1. ZrTiMoPd(1 1 0) surface (F-43m, No. 216), 4.5 Å thick film: HSE06 DOS within ~0.2 eV of E_F 0.588 states/eV per atom